| compound | system | functional | rise of the SiF (at 5.48 fs) [Å] | rise of the SiF (at 11.2 fs) [Å] | rise of the SiF (at 18.69 fs) [Å] | rise of the SiF (at 27.58 fs) [Å] | rise of the SiF (at 36.5 fs) [Å] | rise of the SiF (at 48.49 fs) [Å] |
|---|---|---|---|---|---|---|---|---|
| α-quartz SiO2(0001), bare surface closed by siloxane (Si–O–Si) bridges, with HF added at 0.7 per nm² | recoil ejection of SiF from the surface, kick along the outward normal to the group SiF as a whole, which has 3 Si-O bonds to the surface and whose Si lies 1.52 Å below the highest atom, 1.44 nm² cell at 0 K, one trajectory after a recoil of 23.94 eV | r²SCAN molecular dynamics | 0.53 | 1.02 | 1.53 | 2.04 | 2.50 | 3.07 |